| crystal | space group | case | functional | result | expt. |
|---|---|---|---|---|---|
| NbRh₄Sc | F4̄3m, No. 216 | - | PET-OMat-S (machine-learned potential) | formation energy -0.41 eV/atom | - |
| Cu₄InRe | F4̄3m, No. 216 | - | DFT-r2SCAN | volume 13.3 A^3/atom | - |
| strontium carbonate (SrCO₃) | R3m, No. 160 | -0.75% biaxial strain in the (11-20) plane | HSE06+BSE | binding energy of the lowest zero-momentum exciton 2.170 eV; BSE refractive index at 589 nm 1.765 | unstrained SrCO3 (aragonite type, Pnma): refractive index = 1.62 (average over the principal directions) |
| MoPt | Pmma, No. 51 | +0.5% uniaxial strain along [001] | MEAM (force field) | lowest zone-center optical phonon frequency (negative if imaginary) 77.56 1/cm | - |